DFT results

Crystal & System & Method & Remark & Result \\
\hline
monoclinic HfO$_2$ & C dopant on an O site, charge -1, spin 1/2, on the O site with 4 Hf at a mean 2.20 Å, about C1 symmetry, nucleus: O with 4 Hf at 2.15 to 2.22 Å, 2.69 Å from the atom with the most spin & DD-PBE0 on HSE06 geometries & this charge is never the stable one & isotropic ¹⁷O hyperfine coupling a -9.61 MHz; axial ¹⁷O hyperfine coupling b (A∥ = a + 2b) -4.86 MHz; quadrupole coupling eQVzz/h of ¹⁷O -0.73 MHz; net spin on the atom (in its Voronoi cell) 0.030 electrons \\
alpha-quartz SiO$_2$ & complex formed by a C dopant on an O site and the F interstitial, charge 0, spin 1/2, about C1 symmetry, nucleus: O with 2 Si at 1.61 Å, 2.86 Å from the atom with the most spin & r²SCAN on HSE06 geometries & in a test radical the isotropic part was over 25% off the all-electron value & isotropic ¹⁷O hyperfine coupling a -3.96 MHz; axial ¹⁷O hyperfine coupling b (A∥ = a + 2b) -3.67 MHz \\